Simulation summary

crystal & space group & system & functional & remark & result \\
\hline
MgZn3SeSTe2 & C2 & - & SevenNet-l3i5 (machine-learned potential) & - & compression modulus 50 GPa \\
Sn3Si13 & Pm, no. 6 & Pb dopant on a Sn site (site 2 of 3), 1 in 6 & PET-OMat-S (machine-learned potential) & - & substitutional energy 0.77 eV \\
orthorhombic YLaO3 & - & (100) surface plane, 12.1 Å film & HSE06 & - & theoretical E_gap 4.35 eV \\
InAl3Sc4Y2N10 & C2/m, no. 12 & - & PBEsol & - & directionally averaged hole effective mass (harmonic mean) 0.523 mₑ; ΔE_mix vs. C2/m YSc2In2N5 and C2/m YSc2Al2N5 7.554 meV/atom \\
As2Se3 & C2/m, no. 12 & W dopant on an As site (3-fold site), 1 in 12 & rVV10 & doubtful & total magnetic moment per cell 0.130 μB; largest single-site spin moment (m_max) 0.028 μB \\
full-Heusler Co2CrGe & - & - & r²SCAN & - & lattice parameter a 5.688 Å \\
ScY5P2As3Sb & Cm, no. 8 & - & HSE06 & - & volume per atom 24.1 Å3/atom \\
CdHg5Te6 & P1 & neutral Te vacancy (site 1 of 6), 24-atom cell, from the pure elements & HSE06 & doubtful: it includes the strain energy of another functional's geometry & formation energy 1.34 eV \\
Y6CuSe3S2 & C2/m & (010) surface, 11.9 Å film & HSE06 & - & average DOS within approximately ±0.2 eV of the Fermi level 0.224 states/eV per atom \\
In2Cu2SeS3 & C2, no. 5 & - & PBEsol+U & doubtful: it includes the strain energy of another functional's geometry & ΔE_mix vs. I-42d CuInSe2 and I-42d CuInS2 2.699 meV/atom \\
V2Te3 & - & Bi dopant on a Te site (site 1 of 3) in a sheet, 16.7% Bi & BEEF-vdW & - & average DOS within approximately ±0.4 eV of the Fermi level 0.630 states/eV per atom \\
LiAlTe2 & I-42d & (110) surface, 15.7 Å film & r²SCAN & - & E_vac − E_VBM 5.94 eV \\